First-principles data

| formula | space group | functional | refractive index n (λ → ∞) | ε_∞ | refractive index n (λ = 589 nm) | optical birefringence (λ → ∞) | refractive-index anisotropy at 589 nm | Abbe number (ν_d) |
|---|---|---|---|---|---|---|---|---|
| C6H15N3O7 | C2/c | r2SCAN+rVV10 shifted to the HSE06 gap | 1.58 | 2.51 | 1.60 | 0.154 | 0.164 | 61 |